Calculations on Pd$_6$ScSb$_2$ in C2/m with r2SCAN yield a N(E$_F$) including spin-orbit coupling of 0.41 per eV per atom.
With r2SCAN, we obtain for Zn$_2$Au$_8$Mg in C2/m a N(E$_F$) including spin-orbit coupling of 0.23 per eV per atom.
Calculations on CuRh$_2$Hf$_3$ in P4/mmm with r2SCAN yield a N(E$_F$) including spin-orbit coupling of 0.73 per eV per atom and an E$_{coh}$ (SOC) of 6.05 eV per atom.
Calculations on CaPtIn in P-62m with r2SCAN yield a N(E$_F$) including spin-orbit coupling of 0.50 per eV per atom.
Calculations on Ir$_7$Rh$_2$Y$_3$ in R$\bar{3}$m with r2SCAN yield a N(E$_F$) including spin-orbit coupling of 0.87 per eV per atom and an E$_{coh}$ (SOC) of 6.30 eV per atom.
With r2SCAN, we obtain for Sn$_2$PdY in P4/nmm a N(E$_F$) including spin-orbit coupling of 0.29 per eV per atom.
Calculations on ScYSbSe in R3m with r2SCAN+rVV10 yield a N(E$_F$) including spin-orbit coupling of 0.46 per eV per atom.
Calculations on Cs3Ce2SnS6 in C2/m with r2SCAN+rVV10 yield a N(E$_F$) including spin-orbit coupling of 0.90 per eV per atom.
Calculations on CrCu$_2$Rb$_2$Te$_4$ in C2/m with r2SCAN+rVV10 yield a N(E$_F$) including spin-orbit coupling of 0.29 per eV per atom.
With r2SCAN+rVV10, we obtain for GaPtTe$_4$ in C2/m a N(E$_F$) including spin-orbit coupling of 0.34 per eV per atom.
Calculations on In$_4$ZnAu$_3$La$_2$ in P$\bar{4}$m2 with r2SCAN yield a N(E$_F$) including spin-orbit coupling of 0.44 per eV per atom.
Calculations on CaMg2Au4 in I4/mmm with r2SCAN yield a N(E$_F$) including spin-orbit coupling of 0.25 per eV per atom.
Calculations on Bi$_6$RhSr$_{12}$ in R$\bar{3}$ with r2SCAN+rVV10 yield a N(E$_F$) including spin-orbit coupling of 0.25 per eV per atom.
With r2SCAN, we obtain for FeTi$_6$Sb$_2$ in P$\bar{6}$2m a N(E$_F$) including spin-orbit coupling of 0.84 per eV per atom.
With r2SCAN, we obtain for IrCa$_6$Sr$_2$ in Fm$\bar{3}$m a N(E$_F$) including spin-orbit coupling of 0.81 per eV per atom.
With r2SCAN+U, we obtain for OsCoBiO$_6$ in P312 a N(E$_F$) including spin-orbit coupling of 0.28 per eV per atom.
Calculations on HfCr$_2$Tl$_3$S$_6$ in C2/m with r2SCAN yield a N(E$_F$) including spin-orbit coupling of 0.22 per eV per atom.
Calculations on Bi$_4$GaSr$_2$ in I4/mmm with r2SCAN+rVV10 yield a N(E$_F$) including spin-orbit coupling of 0.39 per eV per atom.
Calculations on AuPd$_2$Mg$_3$La$_3$ in P$\bar{6}$2m with r2SCAN yield a N(E$_F$) including spin-orbit coupling of 0.67 per eV per atom.
With r2SCAN, we obtain for Y2AuSi in P21/m a N(E$_F$) including spin-orbit coupling of 0.72 per eV per atom.
With r2SCAN, we obtain for Ru$_3$Hf$_3$GeAs$_2$ in P$\bar{6}$2m a N(E$_F$) including spin-orbit coupling of 0.45 per eV per atom.
Calculations on Y$_8$Ge$_3$BiTe$_4$ in R$\bar{3}$m with r2SCAN+rVV10 yield a N(E$_F$) including spin-orbit coupling of 0.17 per eV per atom.
With r2SCAN+rVV10, we obtain for V$_3$IrTe$_8$ in C2/m a N(E$_F$) including spin-orbit coupling of 0.37 per eV per atom.
Calculations on Pt$_{12}$HfMg$_3$ in P4/mmm with r2SCAN yield a N(E$_F$) including spin-orbit coupling of 0.81 per eV per atom and an E$_{coh}$ (SOC) of 5.30 eV per atom.